{"formula": "otherwise unpassivated GaN(10-10) surface", "case": "reaction OH* + H* → O* + H2(g) (elimination from an adsorbed fragment; the group's H leaves with the other site's H, and its O atom bonds to that site) at two bonded surface atoms (Ga-OH and N-H), surface cell area 1.32 nm²", "xc": "r²SCAN+rVV10", "d_O-N (new bond, final state) [Å]": 1.52}